Sn$_{2}$PbMg$_{3}$Se$_{6}$ (C2/m, No. 12); PBEsol (remark: doubtful: it includes the strain energy of another functional's geometry); ΔH$_{f}$: -0.81 eV/atom
ordered Sn$_{1.5}$Si$_{3.5}$C (Cm, No. 8); PET-OMat-S (machine-learned potential); ΔH$_{f}$: 0.36 eV/atom
Ce$_{3}$ZrO$_{8}$ (Pm$\bar{3}$m, No. 221); MACE-MPA-0 (machine-learned potential); ΔH$_{f}$: -3.56 eV/atom
HfTi$_{5}$N$_{6}$ (C2/m, No. 12); MACE-MPA-0 (machine-learned potential); ΔH$_{f}$: -1.78 eV/atom
Zr2CN (R-3m); PBE (remark: doubtful: it includes the strain energy of another functional's geometry); ΔH$_{f}$: -1.43 eV/atom
Rb2Hg7 (P-3m1); PBEsol; ΔH$_{f}$: -0.22 eV/atom
brucite MgH$_{2}$O$_{2}$, atomically thin sheet, 1 layer thick; r2SCAN+D4 (remark: doubtful: it includes the strain energy of another functional's geometry); ΔH$_{f}$: -1.88 eV/atom
Ta3Nb4VC6N2 (Cm); MACE-MPA-0 (machine-learned potential); ΔH$_{f}$: -0.39 eV/atom
SrCaSi (Pnma, No. 62); PET-OMAD-S (machine-learned potential); ΔH$_{f}$: -0.48 eV/atom
WSSe (P-3m1); vdW-DF-cx (remark: doubtful: it includes the strain energy of another functional's geometry); ΔH$_{f}$: -0.76 eV/atom
MoReS$_{4}$ (Pmmn, No. 59), atomically thin sheet, 1 layer thick; PET-OMat-S (machine-learned potential) (remark: doubtful: it includes the strain energy of another functional's geometry); ΔH$_{f}$: -0.63 eV/atom
In$_{3}$Se$_{2}$S (Cm, No. 8); rev-vdW-DF2; ΔH$_{f}$: -0.52 eV/atom
BaGe$_{3}$ (P6$_{3}$/mmc, No. 194); r2SCAN (remark: doubtful: it includes the strain energy of another functional's geometry); ΔH$_{f}$: -0.34 eV/atom
SiGe (P21); MACE-MPA-0 (machine-learned potential); ΔH$_{f}$: 0.01 eV/atom
ordered Hg$_{0.5}$Cd$_{0.5}$Te (I$\bar{4}$2d, No. 122); MACE-MPA-0 (machine-learned potential); ΔH$_{f}$: -0.34 eV/atom
Pd$_{2}$Pt$_{4}$Ge$_{3}$ (Amm2, No. 38); SevenNet-l3i5 (machine-learned potential); ΔH$_{f}$: -0.46 eV/atom
Ti$_{3}$GeS$_{4}$Se$_{4}$, atomically thin sheet; LDA (remark: doubtful: it includes the strain energy of another functional's geometry); ΔH$_{f}$: -0.96 eV/atom
ordered Cd$_{0.6}$Hg$_{0.4}$S$_{0.6}$Se$_{0.4}$ (R3m, No. 160); PBE; ΔH$_{f}$: -0.45 eV/atom
PtNiAl2 (Pmn21); PBE (remark: doubtful: it includes the strain energy of another functional's geometry); ΔH$_{f}$: -0.73 eV/atom
C15 KBi$_{2}$; PET-OMat-S (machine-learned potential); ΔH$_{f}$: -0.31 eV/atom
In$_{2}$Sc$_{4}$AlN$_{7}$ (Imm2, No. 44); PBE; ΔH$_{f}$: -1.09 eV/atom
Si$_{2}$CGe (R3m, No. 160); r2SCAN (remark: doubtful: it includes the strain energy of another functional's geometry); ΔH$_{f}$: 0.39 eV/atom
BiSbSeTe$_{2}$ (Cm, No. 8); PET-MAD-S 1.6 (machine-learned potential); ΔH$_{f}$: -0.27 eV/atom
TiSi$_{2}$O$_{6}$ (C2, No. 5); TPSS (remark: doubtful: it includes the strain energy of another functional's geometry); ΔH$_{f}$: -2.89 eV/atom